DFT results

[r2SCAN+rVV10] In5ZnSe8 (space group F-43m): Zn 3d PDOS at EF (states/eV/Zn atom) = 0.002, In 5s PDOS at EF (states/eV/In atom) = 0.22, In 5p PDOS at EF (states/eV/In atom) = 0.071, Se 4p PDOS at EF (states/eV/Se atom) = 0.12
[DFT (r2SCAN)] Sn2Mo (space group P6_222): average Bader volume per Mo atom = 17.5 Å³, average Bader volume per Sn atom = 22.5 Å³
[r2SCAN+rVV10] C14H11FN2OS (space group P-1): E_hull = 234 meV per atom, E_coh per atom = 5.15 eV/atom, crystallographic density Dx = 1.45 g/cm^3
[r2SCAN+U] Pd3Ni2O8 (space group C2/m): elastic stiffness C46 = -7.5 GPa